MnCo₄Ru [Amm2, No. 38] by SevenNet-l3i5 (machine-learned potential) → polycrystalline transverse sound velocity 3.062 km s⁻¹, Debye temperature ΘD from the average sound velocity 446.6 K